DFT results

Within r2SCAN meta-GGA, Si-site Sb at the symmetric tilt grain boundary with (114) boundary plane and [1-10] tilt axis in C11b MoSi2 (one segregated atom for every 0.81 nm² of boundary) (remark: not checked against measurements) is found to have a minimum segregation energy over all sites, relative to a substitutional site in bulk MoSi2 (negative if bound) of -0.97 eV.
C substituting for Si at the coincidence interface of tetragonal MoSi2(110) with Ti-terminated TiN(111) (substituting on the most compressed Si site, one solute atom per 0.71 nm², matched at 4:9 surface cells, rotated by 0.1°, TiN strained by 0.9% and 0.6%) was studied in r2SCAN meta-GGA (remark: not checked against measurements; an idealized interface, with no sites tried inside the TiN), where its E_seg relative to a substitutional site in bulk MoSi2 (negative if bound) equals -1.57 eV.
Within RPBE, Cl substituting for Si at the coincidence interface of tetragonal MoSi2(110) with Si-terminated 3C-SiC(111) (one solute atom per 0.71 nm², matched at 4:9 surface cells, rotated by 0.1°, SiC strained by -2% and -2.3%) (remark: not checked against measurements; an idealized interface, with no sites tried inside the SiC) is found to have a minimum segregation energy over all sites, relative to a substitutional site in bulk MoSi2 (negative if bound) of -2.83 eV.